When NaPbBi (space group Cmc21) is calculated with r²SCAN+rVV10, the mean Bader basin volume (Na) is 11.1 Å³, the mean Bader basin volume (Pb) is 38.2 Å³ and the mean Bader basin volume (Bi) is 45.6 Å³.

We ran r²SCAN+rVV10 on ordered In0.5Al0.5Se (space group I4/mcm, no. 140) and found that its mean Bader basin volume (In) is 25.4 Å³, its mean Bader basin volume (Al) is 5.9 Å³ and its mean Bader basin volume (Se) is 34.5 Å³.